crystal	symmetry	system	method	remark	result
silicon carbide	P6$_{3}$mc, no. 186	one Sn atom replacing Si at a (6,2) stacking fault (double Shockley type) on the (0001) plane, 4H polytype, Zhdanov numbers counted towards the Si face, charge 0, relative to its hexagonal site in the bulk	r2SCAN (VASP)	not checked against measurements	site energy (0.9 Å from the fault's middle towards the anion face, in cubic stacking) 0.042 eV; site energy (1.6 Å from the fault's middle towards the cation face, in cubic stacking) 0.041 eV; site energy (3.5 Å from the fault's middle towards the anion face, in cubic stacking) 0.041 eV; site energy (4.1 Å from the fault's middle towards the cation face, in cubic stacking) 0.044 eV; site energy (14.2 Å from the fault's middle towards the cation face, in cubic stacking) 0.043 eV
Ge	Fd-3m	Si on Ge's site at the intrinsic stacking fault on (111), charge 0, relative to its site in the bulk	HSE06 on r2SCAN geometries (VASP)	not checked against measurements	site energy (0.4 Å from the fault's middle, in hexagonal stacking) 0.003 eV; site energy (2.9 Å from the fault's middle, in hexagonal stacking) 0.007 eV; site energy (3.7 Å from the fault's middle, in cubic stacking) -0.004 eV
gallium(III) arsenide	F$\bar{4}$3m, no. 216	silicon on a gallium site at an antiphase domain boundary lying on (110), after sliding sideways from the ideal structure, charge +1, relative to its site in the bulk	PBEsol on rescaled r2SCAN geometries (VASP)	not checked against measurements; the reference site may not be converged	site energy (0.9 Å from the fault's middle, beside 1 Ga and 3 As) -0.160 eV; site energy (3.0 Å from the fault's middle, beside 4 As) 0.070 eV
Si	Fd-3m	interstitial Fe at the extrinsic stacking fault on (111), charge 0, relative to its lowest site in the bulk	r2SCAN (VASP)	not checked against measurements	site energy (0.4 Å from the fault's middle, beside 4 Si) 0.038 eV; site energy (1.6 Å from the fault's middle, beside 6 Si) 0.508 eV; site energy (2.0 Å from the fault's middle, beside 6 Si) 0.620 eV; site energy (3.1 Å from the fault's middle, beside 2 Si) -0.003 eV; site energy (12.6 Å from the fault's middle, beside 6 Si) 0.662 eV; site energy (13.0 Å from the fault's middle, beside 4 Si) 0.001 eV